* Na2Ag2Al (space group Immm): HSE12s (remark: without LO-TO splitting) ω_max(Γ) 283 cm⁻¹
* CoNiZn2 (space group P4/mmm): PET-OMat-S (machine-learned potential) (remark: without LO-TO splitting) ω_max(Γ) 259 cm⁻¹
* Ta4GeSn3 (space group Cm): r²SCAN (remark: without LO-TO splitting) ω_max(Γ) 204 cm⁻¹
* HfPt3S8 (space group P-3m1), +3% equibiaxial strain in (0001), other strain components zero: r2SCAN+D3(BJ) (remark: without LO-TO splitting) ω_max(Γ) 333 cm⁻¹
* LaMnAsO6 (space group P312): GGA-PBEsol (remark: without LO-TO splitting) ω_max(Γ) 707 cm⁻¹
* ordered CdS0.5Te0.5 (space group Pmn21), pressurized to 1.5 GPa: HSE (remark: without LO-TO splitting) ω_max(Γ) 278 cm⁻¹
* K2ThBr6 (space group P-31m), +2% uniaxial strain along [11-20]: rVV10 (remark: without LO-TO splitting) ω_max(Γ) 170 cm⁻¹
* Rb2ZrCl2I4 (space group C2/m), +1% biaxial strain parallel to (001): PET-OMAD-S (machine-learned potential) (remark: without LO-TO splitting) ω_max(Γ) 308 cm⁻¹
* Cr2CSn (space group P63/mmc): GGA-PBEsol (remark: without LO-TO splitting) ω_max(Γ) 675 cm⁻¹